With r2SCAN+rVV10 shifted to the HSE06 gap, we obtain for Ba2CdUS5 (Cmc21) a Δn at 589 nm of 0.272. Calculations on LaIrAl2 (R-3m) with DFT-r2SCAN yield an Ir-site V_zz of 4.55 ×10²¹ V/m² and an EFG asymmetry (Ir) of 0.00. Calculations on free carriers (electrons) in rhombohedral Bi2TeI (R-3m, no. 166) with r2SCAN+SOC (remark: The undoped crystal's own electrons and holes change the coefficient by 10 μV/K or more up to 10²⁰ per cm³ at 300 K, up to 10²⁰ at 600 K and up to 10²⁰ at 900 K, and the second set's often at heavier doping and lower temperature too. Those values hang on the overlap, and on giving electrons and holes the same relaxation time. r2SCAN can close a real gap. HSE06 gives these bands no gap) yield a thermopower at 900 K for a doping level of 1e+18 cm⁻³ of -4 uV/K and a thermopower at 900 K for a doping level of 1e+19 cm⁻³ of -5 uV/K. Calculations on electrons in Zn4InGaO7 (P63/mmc) with HSE06+SOC yield a thermopower at room temperature for a doping level of 1e+18 cm⁻³ of -316 uV/K, a thermopower at room temperature for a doping level of 1e+19 cm⁻³ of -137 uV/K and a thermopower at room temperature for a doping level of 1e+20 cm⁻³ of -37 uV/K.